crystal	space group	method	result
V$_2$ZrB$_2$	I4/mmm	TM	density of states N(E) averaged over approximately E$_F$ ± 0.2 eV 0.501 states/eV per atom
GaAlO$_3$	Cmc2$_1$	SCAN+rVV10	cell volume per atom 9.7 A^3/atom